Q: What does r2SCAN give for La4 Pt1 Ru2 (space group Cc, no. 9)?
A: The Fermi-level density of states g(E_F) in the presence of SOC is 0.64 per eV per atom and the binding energy per atom relative to free atoms (SOC included) is 5.19 eV/atom.